crystal, space group, theory, shear modulus [GPa], Young's modulus [GPa]
monoclinic CdSbAs, #5, r2SCAN+rVV10, 19, 49